Calculated properties

## GeSe2 in P4_2/mnm
LAK results
density of states within about 0.2 eV of the Fermi level: 0.289 states/eV per atom

## calcite-type VBO3 in R-3c, spin-paired calculation
GGA-PBE results
density of states within about 0.2 eV of the Fermi level: 1.422 states/eV per atom

## Cr3SnN in R-3m, biaxially strained by -3% in the (11-20) plane, cell otherwise fixed
GGA-PBE results
density of states within about 0.4 eV of the Fermi level: 0.949 states/eV per atom
largest spin moment on one atom: 1.224 μB
energy relative to the unstrained cell: 31.50 meV/atom
mean in-plane stress, positive in tension: -14.41 GPa

## GeSnS2Se2, 2D sheet, both in-plane lattice constants changed by +2.4%
GGA-PBE results
lowest optical phonon at the zone centre (negative if imaginary): 75.25 cm⁻¹

## WCo7 in P4/mmm
vdW-DF-C09 results
remark: doubtful: it includes the strain energy of another functional's geometry
formation energy: 0.00 eV per atom

## 4H-ZnS
GGA-PBEsol results
electron effective mass: 0.17 electron masses
observed: ZnS (phase not stated): electron mass 0.28 m_e (at Γ)

## Ni3Cu3Sn2 in R-3m, at 15 GPa
GGA-PBE results
change in volume: -8.543 %

## Li3PS2Se2 in Fmm2, uniaxially strained by -1.5% along [001]
HSE06@PBE results
remark: doubtful: the step to a band edge, which was taken from another method's bands, may not hold here
theoretical smallest direct gap: 2.765 eV